Computed values

O vacancy with extra NH, near the a-Al2O3/a-InGaZnO4 interface, distance from interface 1 into the amorphous InGaZnO4: 2.4 Å by HSE06 (remark: one site in one model; this method missed its lab check) -> E(+2/0) − EV, with EV of amorphous InGaZnO4 1.13 eV
interstitial H near the interface of amorphous SiO2 on amorphous InGaZnO4 (model 2), 3.1 Å into the amorphous InGaZnO4 from interface 1, bonded to 1 O at charge +1, bonded to 1 Zn at charge -1 by HSE06 (remark: one site in one model; one charge is only metastable; the glass itself may hold the carrier; its depth differs with its charge; this method missed its lab check) -> E(+1/-1) − EV, with EV of amorphous InGaZnO4 3.51 eV, conduction band minimum of amorphous InGaZnO4 minus the (+1/-1) charge transition level -0.89 eV, E(+1/-1) − EV, with EV of amorphous SiO2 4.97 eV, conduction band minimum of amorphous SiO2 minus the (+1/-1) charge transition level 2.50 eV